Calculated properties

Formula	Space group	Case	Method	Remark	Result
Hf₂SSeSnTe₄	P1	-	N12-SX	-	calculated band gap 0.00 eV
PtTa	P4/mmm	-	HSE06	-	elastic Debye temperature 346.0 K
AlAuS₂	R3̄m	-	PBEsol	-	mean electron mass 0.30 electron masses
AlAuBaGa₂	I4̄m2	-	HSE06	without LO-TO splitting	top optical phonon 236 cm⁻¹
BaPtSn2	R-3m	-	HSE06	-	volume 28.4 Å³ per atom
CdSe (cadmium(II) selenide)	P4₂/mnm	-	r2SCAN	without LO-TO splitting	top optical phonon 193 cm⁻¹
GaGeTi₄	P4/mmm	on the lattice of V4GaGe	HISS+SOC	-	density of states within about 0.2 eV of the Fermi level 0.272 states/eV per atom
GaIr₂Sc	Fm3̄m	-2% biaxial strain in the (110) plane	SevenNet-l3i5 (machine-learned potential)	without LO-TO splitting	top optical phonon 248 cm⁻¹
Ge₄TiV	F222	-	PET-OMAD-S (machine-learned potential)	-	energy of formation -0.38 eV per atom
RuZr₃	Immm	-	PBEsol+DMFT	-	largest lasting moment of a d shell in the paramagnet 0.000 μB; largest instantaneous moment of a d shell 1.487 μB; mass enhancement of the quasiparticles 1.017
CN₃Zr₄	Cmmm	-	vdW-DF3-opt1	-	density of states within about 0.2 eV of the Fermi level 0.290 states/eV per atom
Al₃InN₃P	Pm	-2.25% biaxial strain in the (001) plane, other dimensions held	HSE06	-	calculated smallest direct gap 0.774 eV
CuIn₂Pd₃	P4/mmm	-	LDA	-	density of states within about 0.2 eV of the Fermi level 0.378 states/eV per atom
Cs2HfF6	P-3m1	-	r2SCAN	-	static permittivity 7.3
GeSc₃Te₂	P3̄m1	-	HSE06	-	density of states within about 0.2 eV of the Fermi level 0.344 states/eV per atom
BaCdO₈S₂	R3̄	on the lattice of BaMgS2O8	DD-r2SCANH	-	calculated smallest direct gap 9.178 eV
SOCl₂ (sulfurous oxychloride)	P2₁/m	-	r2SCAN+D3(BJ)-ATM	-	energy of formation -0.71 eV per atom
ScPdAuZn	F-43m	-	LAK	-	volume 17.5 Å³ per atom
CsF₇LuSc	Amm2	-	PBEsol	-	transverse speed of sound in a polycrystal 2.686 km/s; elastic Debye temperature 356.1 K
AsCdGaS	R3m	-2% biaxial strain in the (0001) plane	r2SCAN	-	lattice constant a 3.970 Å; lattice constant c 20.47 Å; density 5.157 g/cm³; mean distance to the nearest neighbour 2.403 Å; shortest distance from As to its first shell of neighbours 2.428 Å; longest distance from As to its first shell of neighbours 2.600 Å
Ag₂AlBTe₄	I4̄	-	PBEsol	-	volume 26.6 Å³ per atom
B₂F₂OPbS₂	Cm	-	r2SCAN+rVV10	-	density 4.664 g/cm³; mean distance to the nearest neighbour 1.663 Å; lattice constant a 5.689 Å; lattice constant b 8.569 Å; lattice constant c 5.068 Å; β of the conventional cell 90.86 °
AcBr₂I	Cmcm	+2% uniaxial strain along [010]	PBEsol	-	energy relative to the unstrained cell 0.998 meV/atom; uniaxial stress, positive in tension 0.444 GPa
GePtSi₃V₃	P4mm	-	PET-MAD-S 1.6 (machine-learned potential)	without LO-TO splitting	top optical phonon 351 cm⁻¹
B₂GeMgO₆	R3̄	+1.5% biaxial strain in the (11-20) plane	r2SCAN	-	lowest optical phonon at the zone centre (negative if imaginary) 260.0 cm⁻¹; mean electronic relative permittivity 3.155; long-wavelength refractive index (mean over directions) 1.776
KO₄Rb₂V	I4̄2m	at 2.5 GPa	HSE06+BSE	-	binding energy of the lowest direct exciton 3.015 eV; energy of the lowest bright exciton 3.021 eV
GeMn₂Se₄	Cmmm	-	r2SCAN	not the ground state	energy of formation -0.59 eV per atom
In3PSb2	Imm2	-	AM05	-	volume 31.5 Å³ per atom
ordered Ba₀.₂₅Sr₀.₇₅O	Pm3̄m	-	optB88-vdW	without LO-TO splitting	top optical phonon 311 cm⁻¹
Se₆Ti₂Zr	R3̄	+4.5% biaxial strain in the (0001) plane, other dimensions held	r2SCAN+D3(BJ)	-	mean distance to the nearest neighbour 2.610 Å; shortest distance from Se to its first shell of neighbours 2.598 Å; longest distance from Se to its first shell of neighbours 2.706 Å
Hg2STe	P3m1	on the lattice of Cd2STe	r2SCAN0	doubtful: the k-mesh, or the interpolation on it, may be too coarse	calculated smallest direct gap 0.412 eV
Ba2Ga2TaNbO10	P-1	+2.4% biaxial strain in the (001) plane	r2SCAN	-	lowest optical phonon at the zone centre (negative if imaginary) 62.32 cm⁻¹; mean electronic relative permittivity 4.145; long-wavelength refractive index (mean over directions) 2.036